Calculated properties

quaternary Heusler MnCoRhSn; DFT (r2SCAN); B<sub>0</sub> 168 GPa
gamma-Nb<sub>4</sub>N<sub>3</sub>; DFT (r2SCAN); B<sub>0</sub> 301 GPa
monoclinic Ba<sub>6</sub>Au<sub>3</sub>In [P2<sub>1</sub>/m]; DFT (r2SCAN); B<sub>0</sub> 20 GPa
tetragonal K<sub>2</sub>NaMnF<sub>6</sub> [I4/mmm]; r2SCAN+U; B<sub>0</sub> 50 GPa